Calculated properties

| Formula | Space group | System | Functional | Remark | Result |
|---|---|---|---|---|---|
| silicon dangling bond backed by one atom each of germanium, oxygen and silicon with added fluorine close to where HfO₂/SiO₂ meets Si₀.₅Ge₀.₅(001) strained to silicon | - | 0.4 Å into the Si₀.₅Ge₀.₅ from interface 4, lower (001) face of Si₀.₅Ge₀.₅ against SiO₂ | HSE06 hybrid DFT | one site in one model; the site was built around H, so may be tight; a lower structure may be missing; not checked against measurements | binding energy with respect to atomic F (positive = exothermic binding), q = 0 → 0 6.23 eV; binding energy of F in the p-type limit (EF at the Si₀.₅Ge₀.₅ VBM, free-atom reference, positive if bound) 6.23 eV; fluorine binding energy referenced to the isolated atom (Fermi energy at the center of the Si₀.₅Ge₀.₅ bandgap, positive if favorable) 6.23 eV; Eb vs. free F atom (EF = Ec of Si₀.₅Ge₀.₅, > 0 if bound) 6.00 eV |
| (OH + H)/GaN(10-10) (1 OH per top Ga site, 1 H per top N site) | - | etch step *Ga + *OH + HCl(g) → *Ga-Cl + H2O(g) (HCl turning OH into H2O), periodic slab with a lateral area of 0.99 nm² | RPBE//r2SCAN+rVV10 | not checked against measurements; a higher saddle may lie on the way; the saddle covers only a later part of the step | activation energy barrier with the start of the path taken as zero 0.31 eV; saddle-point energy relative to the separated-reactant asymptote 0.08 eV; largest forward energy span between any two states of the reaction profile, including desorption 0.31 eV |
| 4H-SiC | - | Hᵢ-N_C, at the k site of C, total magnetic moment 1 μ_B for q = +1 and 0 μ_B for q = 0 | HSE06 hybrid DFT | one charge is never the lowest (negative U); such barriers missed their lab check, and real ones can be far lower | classical barrier to electron trapping by the defect in charge state +1, from configuration-coordinate curves 1.23 eV; Marcus barrier for electron capture in charge state +1 1.16 eV; classical thermal barrier for hole capture from the 1D configuration-coordinate model, starting charge state 0 0.02 eV; nonradiative hole capture barrier in the Marcus approximation, charge state 0 before capture 0.03 eV |
| polar orthorhombic (Pca21) ZrO2 with Mg on 3.12% of the cation sites and compensating vacancies on 1.56% of the O sites | - | (001) film at -2% biaxial strain, one quasi-random Zr31MgO63 cell, uniform polarization reversal with the polar and spacer layers swapping roles | DFT-LDA | the same calculation in r2SCAN+rVV10 missed its lab check; real films switch at far lower fields | forward-switching intrinsic Ec, from the steepest gradient of the energy–polarization path 11.5 MV/cm; intrinsic coercive field from the maximum slope of the switching path, backward 9.0 MV/cm |
| gas-phase reaction BHCl2 → BCl + HCl | - | - | CCSD(T)//PBE0-D3(BJ) | not checked against measurements | molar reaction enthalpy at 298 K 331.1 kJ mol⁻¹ |
| gas-phase reaction B(NH2)(NMe2)2 → B(NH2)(NMe2) + NMe2 | - | - | a collision-limit estimate on CCSD(T)//PBE0-D3(BJ) | not checked against measurements | log10 of an upper bound on the high-pressure rate constant in s⁻¹ at 200 °C -30.1; log10 of an upper bound on the high-pressure rate constant in s⁻¹ at 300 °C -21.3; log10 of an upper bound on the high-pressure rate constant in s⁻¹ at 400 °C -15.1 |
| Al(CH3CH(CH2)CH3)Cp adsorbed on Al-terminated Al3Ti(110) | - | - | optB88-vdW//rev-vdW-DF2 | the same calculation in rev-vdW-DF2 missed its lab check; some starts fell apart, so it may be short-lived | reaction energy of formation from solid aluminum, gaseous CH₄ and gaseous H₂ 6.85 eV |
| CH₂CH(CH)O* → CH₂CHO* + CH* on Ir(111) | - | - | optB88-vdW//rev-vdW-DF2 | the same calculation in rev-vdW-DF2 missed its lab check | ETS − EIS, with the adsorbed reactant as initial state 0.45 eV |
| bare Ru(0001) | - | reaction HfCp(NMe2)3 → C11H22HfN3* + H* (by C-H scission; HfCp(NMe2)3 = (cyclopentadienyl)tris(dimethylamido)hafnium) at a full inhibitor layer of bis(dimethylamino)dimethylsilane (bound by SiMe2(NMe2)2 → SiC6H17N2* + ½ H2; 1.9 per nm²), less one molecule per cell,, 1.57 nm² cell, gas at 10 Pa | transition-state theory on r2SCAN+rVV10 | not checked against measurements; assumes that the H is carried off; with estimated vibrations | base-10 logarithm of the per-site net rate in s⁻¹ at 150 °C, assuming no competing reactions 4.1; base-10 logarithm of the per-site net rate in s⁻¹ at 250 °C, assuming no competing reactions 4.1; base-10 logarithm of the per-site net rate in s⁻¹ at 350 °C, assuming no competing reactions 3.8 |
| clean germanium (001) surface with a 2×1 reconstruction | - | reaction PH3(g) → PH2* + H* (dissociative adsorption) at neighbouring atoms of two dimers in one row (bare Ge and bare Ge), 2.56 nm² slab cell | r2SCAN+rVV10 | - | transition-state interatomic distance of the P–Ge bond made in the reaction 2.35 Å; transition-state interatomic distance of the H–Ge bond made in the reaction 1.80 Å; transition-state interatomic distance of the P–H bond broken in the reaction 1.81 Å; lower bound on ν‡ (imaginary mode, absolute value) 880 cm^-1 |
| molecular O₂ at an interstitial site in a-In-Ga-O (In:Ga atomic ratio 1:2) | - | adjacent to a void, where the charge 0 state is a triplet O₂ molecule with no metal bound to either O | HISS | a learned potential made the glass; not checked against measurements, and a related check on crystals missed; one site in one model | (-/0) level's depth below the conduction band minimum 0.97 eV |
| dissociative electron attachment to gas-phase AgS yielding S⁻ and Ag | - | - | r2SCAN-D4//ωB97X-D3(BJ) | not checked against measurements | 0 K thermochemical threshold energy 0.31 eV |
| a-InGaZnO (In:Ga:Zn = 10:1:1) | - | O atom (bonded to 2 In and 1 Zn; to 3 In and 1 Zn without the defect; 2.30 Å from the defect) at an O vacancy (charge +2; the missing O was bonded to 3 In and 1 Zn; nearest metals In at 2.5 Å, In at 2.5 Å, In at 2.6 Å, Zn at 2.7 Å and In at 3.3 Å) | HSE06 on r2SCAN geometries | such values missed their lab check; a learned potential made the glass | C_Q(¹⁷O) 4.95 MHz |
| a-InZnO (In:Zn = 2:1) | - | O atom (neighbours Zn at 2.05 Å (which has 4 O), In at 2.05 Å (5 O), Zn at 2.07 Å (4 O), In at 2.28 Å (5 O); 2.5 Å from the defect) at an O vacancy (charge +2; the missing O was bonded to 1 In and 3 Zn; nearest metals Zn at 2.0 Å, Zn at 2.0 Å, Zn at 2.3 Å, In at 2.7 Å and In at 3.3 Å) | r2SCAN ΔSCF | not checked against measurements; a learned potential made the glass; without the cell's charged background, about 0.2 eV higher per unit of positive charge | ΔBE(O 1s) relative to the O mean in the defect-free film 0.26 eV |
| Ir/Ta(110), single adatom at a close-packed step | - | - | transition-state theory on r2SCAN+rVV10 with PBEsol's prefactor | this method missed its lab check on barriers; the program warned about an electronic state; the slab's magnetism may be an artefact | hop frequency per pathway for crossing the descending step at 25 °C 3.3e-20 s⁻¹; hop frequency per pathway for crossing the descending step at 100 °C 7.3e-14 s⁻¹; hop frequency per pathway for crossing the descending step at 250 °C 1.3e-06 s⁻¹; hop frequency per pathway for crossing the descending step at 400 °C 0.013 s⁻¹ |
| isolated Pd⁰–Au⁰ atom pair | - | lowest-energy electronic solution found, vs. two non-interacting atoms | scalar-relativistic PBE0 | not checked against measurements | potential energy of interaction with the atoms 0.9 Å apart 448.3 eV; potential energy of interaction with the atoms 1 Å apart 279.6 eV; potential energy of interaction with the atoms 1.1 Å apart 178.5 eV; potential energy of interaction with the atoms 1.2 Å apart 115.3 eV; potential energy of interaction with the atoms 1.3 Å apart 75.06 eV; potential energy of interaction with the atoms 1.4 Å apart 48.09 eV |
| clean W(110) | - | inhibitor layer of methanethiol (bound by MeSH → CH3S* + ½ H2), 1.48 nm² supercell, coverage of 0.7 molecules/nm² | r2SCAN+rVV10 | its electronic state is in doubt | mean sulfur-tungsten bond length to the surface 2.43 Å; mean Bader charge summed over the atoms of a molecule's largest adsorbed fragment -0.59 e; change in the cell's dipole moment from the uninhibited surface (positive if its positive end points outward) 0.47 e Å |
| aqueous [CoI(H2O)5]⁺ | - | octahedral, quartet | ωB97M-V/SMD//B3LYP-D4 with 12 explicit outer waters | - | total charge on the outer waters from IAO population analysis 0.40 e |
| gas-phase dissociative ionization e⁻ + ZnH(OMe) → Zn(OMe)⁺ + H + 2 e⁻ | - | - | r2SCAN-D4//ωB97X-D3(BJ) | not checked against measurements | 0 K thermochemical threshold energy 11.86 eV |
| zircon-type HfSiO₄ | - | F_O center, chemical potentials referenced to the elemental phases | HSE06 hybrid DFT | not checked against measurements | formation energy for EF in the middle of the band gap 0.37 eV; thermodynamically stable charge state at EF = E_VBM + Eg/2 1 e; formation energy E_f of the defect with charge +1 for a Fermi level at the top of the valence band -3.24 eV; formation energy E_f of the defect with charge -1 for a Fermi level at the top of the valence band 7.75 eV |
| D022 Al₃Hf | - | Strukturbericht D0_22 | RPBE | not checked against measurements | AFS (sum of spin-up and spin-down) 19.7 Å⁻²; mean Fermi velocity vF 7.24 ×10⁵ m/s; density of states at the Fermi level 0.317 states/(eV atom) |
| crystalline InAs (F-43m) containing 6.25 Ga_In impurities per hundred In sites (1.1×10²¹ cm⁻³) | - | periodically arranged neutral impurities, cell dimensions from r2SCAN+rVV10 for the undoped crystal, no spin-orbit interaction | LAK on r2SCAN geometries | the same calculation in HSE06 missed its lab check | calculated Eg(doped) − Eg(undoped), taken between host-like band edges -0.057 eV |
| TiO₂:Sc (rutile, 2 Sc_Ti + 1 V_O in 8 f.u.) | - | most stable structure found, monoclinic Cm, (110) film epitaxially constrained to MoO₂, axes referred to ideal rutile with a ≤ b | DFT (PBEsol) | the same calculation in r2SCAN+rVV10 missed its lab check; for one orientation of the dopants; r2SCAN+rVV10 missed a lab check of how strain shifts anatase's soft mode; undoped rutile TiO2 comes out much too soft | wavenumber of the soft transverse optical phonon polarised along a 172 cm^-1; wavenumber of the soft transverse optical phonon polarised along b 172 cm^-1; soft-mode frequency (E ∥ c) 351 cm^-1; relative weight of the soft mode in the phonon part of the permittivity (E ∥ a) 0.32; relative weight of the soft mode in the phonon part of the permittivity (E ∥ b) 0.33; fraction of the c-axis ionic permittivity due to the soft mode 0.59 |
| diamond cubic Si | Fd-3m, #227 | Hᵢ-Pt_Si, charge 0, spin 1/2, about Cs symmetry, nucleus: Si with 4 Si at 2.35 to 2.36 Å, 3.95 Å from the atom with the most spin, mean of 2 alike | DD-PBE0 on HSE06 geometries | - | atomic spin population (Voronoi partitioning) 0.021 electrons |
| surface reaction NH₃(ads) + I(ads) → NH₂(ads) + HI(ads) on Si-terminated TiSi(210) (lattice parameters b < c < a) | - | - | harmonic transition-state theory on r2SCAN+rVV10//rev-vdW-DF2 | the same calculation in rev-vdW-DF2 missed its lab check on barriers | log10 of the backward rate constant in site⁻¹ s⁻¹ at 300 °C and unit coverages 10.7 |
| short-circuited Ru(0001)/Hf₀.₅Zr₀.₅O₂(111)/Ru(0001) capacitor with a polar Pca2_1 film | - | 6 cation planes thick, ordered alloy, hcp Ru strained to fit the film, abrupt single-domain model, polarization counted from cubic fluorite, with La in place of all the outermost cations and 1/2 O removed for each outermost cation at its top interface, polarized toward the top interface | PBEsol with a finer k-mesh on r2SCAN+rVV10 geometries | the same calculation in HSE06 missed its lab check | electron injection barrier at the electrode from which the polarization points away 1.50 eV; φBn at the interface where P points from the film into the electrode 1.94 eV; EF − EV at the interface that the polarisation points away from 2.44 eV; p-type SBH (polarization into the interface) 2.01 eV |
| BaPdGe₃ | I4mm, #107 | after r2SCAN structural relaxation | HSE06 hybrid DFT | - | ballistic-limit conductance per cross-sectional area, current crossing the (001) plane 0.356 ×10¹⁵ S/m²; ballistic-limit conductance per cross-sectional area, current crossing the (100) plane 0.498 ×10¹⁵ S/m²; ballistic-limit conductance per cross-sectional area, current crossing the (110) plane 0.496 ×10¹⁵ S/m²; ballistic-limit conductance per cross-sectional area, current crossing the (101) plane 0.485 ×10¹⁵ S/m²; ballistic-limit conductance per cross-sectional area, current crossing the (111) plane 0.489 ×10¹⁵ S/m² |
| CH₂C(O)CHC(CH₂)O* → CH₂C(CH)O* + CH₂CO* on Ni(111) | - | - | harmonic transition-state theory on RPBE//rev-vdW-DF2 | - | decadic logarithm of the forward rate coefficient in s⁻¹ at 200 °C 2.7; decadic logarithm of the forward rate coefficient in s⁻¹ at 300 °C 4.6; decadic logarithm of the forward rate coefficient in s⁻¹ at 400 °C 6.0; log10 of the backward rate constant in site⁻¹ s⁻¹ at 300 °C and unit coverages 9.9 |
| methylated amorphous SiO2 (a model of SiOCH), with 2.8 Si-CH3 and 1.4 OH per nm², carrying the product of O-H* + Ru(PhEt)(Et-chd) → O-Ru(PhEt)(Et-chd·H)* | - | H2 adsorbed, 1.45 nm² cell | HSE06-D3(BJ)//r2SCAN+rVV10 | not checked against measurements; one patch of a glass that a learned potential made; the slab may have a lower form | molecular adsorption energy (negative if bound) -0.07 eV |
| ZnInGaO₄ | R3m, #160 | As_In center, ordered cell, q = +2, no phonon-electron scattering, n_def = 1e20 cm⁻³, isotropic average | r2SCAN + T-matrix and Boltzmann transport | this method missed its lab check on dopants that give free carriers; the defect's scattering is probably a little low; the real, disordered material conducts heat much less well | κ_lat(200 K) 35.0 W m-1 K-1; κ_lat(400 K) 15.4 W m-1 K-1; κ_lat(600 K) 10.0 W m-1 K-1 |
| amorphous In-Zn oxide (In:Zn = 1:1) | - | Zn atom (bonded to 4 O; 3.40 Å from the defect) at interstitial H (charge -1; as H on metal; nearest metals Zn at 1.7 Å, In at 1.8 Å, Zn at 2.7 Å, Zn at 2.8 Å and Zn at 2.8 Å) | HSE06 on r2SCAN geometries | such values missed their lab check; a learned potential made the glass; usually not the lowest form at this charge | zinc-67 quadrupolar coupling C_Q 20.1 MHz |
| ZrNiAl-type YPdAl | - | after r2SCAN structural relaxation | HSE06 hybrid DFT | - | ballistic-limit conductance per cross-sectional area, current crossing the (0001) plane 0.725 ×10¹⁵ S/m²; ballistic-limit conductance per cross-sectional area, current crossing the (10-10) plane 0.420 ×10¹⁵ S/m²; ballistic-limit conductance per cross-sectional area, current crossing the (11-20) plane 0.424 ×10¹⁵ S/m²; ballistic-limit conductance per cross-sectional area, current crossing the (10-11) plane 0.703 ×10¹⁵ S/m² |